Simulation summary

| Compound | Symmetry | System | Functional | Share of the lattice thermal conductivity that is tunnelling between modes at 300 K by the Boltzmann equation in a learned potential, with one element's mass changed [%] | Share of the heat-carrying phonons' scattering that is by four-phonon collisions at 300 K by the Boltzmann equation in a learned potential, with one element's mass changed [%] | Free path beyond which half of the heat is carried at 300 K by the Boltzmann equation in a learned potential, with one element's mass changed [nm] | Lattice thermal conductivity along a at 300 K by the Boltzmann equation in a learned potential, with one element's mass changed [W/(m K)] | Lattice thermal conductivity along b at 300 K by the Boltzmann equation in a learned potential, with one element's mass changed [W/(m K)] | Lattice thermal conductivity along c at 300 K by the Boltzmann equation in a learned potential, with one element's mass changed [W/(m K)] |
|---|---|---|---|---|---|---|---|---|---|
| NaZrBO4 | Pnma, No. 62 | temperature: 300, mass of: Na, mass: 40.1 | Boltzmann equation in PET-MAD, on a structure that the potential relaxed and DFT didn't, with Na's mass set to 40.1 | 10.66 | 14.1 | 12.6 | 1.96 | 6.43 | 2.53 |
| scandium aluminate | P21/m, No. 11 | temperature: 300, mass of: Sc, mass: 96.0 | Boltzmann equation in PET-MAD, on a structure that the potential relaxed and DFT didn't, with Sc's mass set to 96 | 1.40 | 2.4 | 112.3 | 16.36 | 31.18 | 17.46 |
| Mg2GeO4 | Fd-3m | temperature: 300, mass of: Mg, mass: 58.7 | Boltzmann equation in PET-OMat, on a structure that the potential relaxed and DFT didn't, with Mg's mass set to 58.7 | 2.00 | 3.0 | 105.0 | 24.51 | 24.51 | 24.51 |
| InGaO3 | P63/mmc, No. 194 | temperature: 300, mass of: Ga, mass: 27.0 | Boltzmann equation in PET-MAD, on a structure that the potential relaxed and DFT didn't, with Ga's mass set to 27 | 2.00 | 4.0 | 67.9 | 23.61 | 23.61 | 19.41 |
| Na2ZnSiO4 | Pc | temperature: 300, mass of: Na, mass: 107.9 | Boltzmann equation in PET-MAD, on a structure that the potential relaxed and DFT didn't, with Na's mass set to 107.9 | 6.47 | 9.5 | 60.1 | 2.66 | 2.53 | 3.71 |
| NaLi3Sn3O8 | R-3m, No. 166 | temperature: 300, mass of: Na, mass: 6.9 | Boltzmann equation in PET-MAD, on a structure that the potential relaxed and DFT didn't, with Na's mass set to 6.9 | 18.29 | 11.4 | 11.6 | 2.98 | 2.98 | 2.31 |
| Mg3In2S6 | R3, No. 146 | temperature: 300, mass of: In, mass: 69.7 | Boltzmann equation in PET-MAD, on a structure that the potential relaxed and DFT didn't, with In's mass set to 69.7 | 2.24 | 8.2 | 80.4 | 5.65 | 5.65 | 6.66 |
| ordered In1.5Ga0.5O3 | Ia-3, No. 206 | temperature: 300, mass of: Ga, mass: 50.9 | Boltzmann equation in PET-MAD, on a structure that the potential relaxed and DFT didn't, with Ga's mass set to 50.9 | 12.24 | 2.8 | 73.5 | 7.63 | 7.63 | 7.63 |
| gallium phosphate | Cmcm, No. 63 | temperature: 300, mass of: Ga, mass: 50.9 | Boltzmann equation in PET-MAD, on a structure that the potential relaxed and DFT didn't, with Ga's mass set to 50.9 | 4.32 | 9.3 | 24.7 | 10.33 | 9.39 | 6.09 |
| MgGeO3 | R-3 | temperature: 300, mass of: Mg, mass: 65.4 | Boltzmann equation in PET-MAD, on a structure that the potential relaxed and DFT didn't, with Mg's mass set to 65.4 | 2.47 | 3.0 | 69.1 | 15.75 | 15.75 | 13.68 |
| MgSb2O6 | P42/mnm | temperature: 300, mass of: Sb, mass: 180.9 | Boltzmann equation in PET-MAD, on a structure that the potential relaxed and DFT didn't, with Sb's mass set to 180.9 | 0.97 | 2.7 | 113.8 | 25.66 | 25.66 | 28.33 |
| AlSiSe3 | P-31m, No. 162 | temperature: 300, grain: 20, mass of: Al, mass: 115.0 | Boltzmann equation in PET-MAD, on a structure that the potential relaxed and DFT didn't, with Al's mass set to 115 | 3.45 | 4.5 | 49.5 | 5.14 | 5.14 | 1.29 |